First-principles data

Crystal & Symmetry & System & Theory & Cell volume per atom [Å3/atom] \\
\hline
orthorhombic PbZn2O3 & Immm & at 2.5 GPa & r2SCAN & 12 \\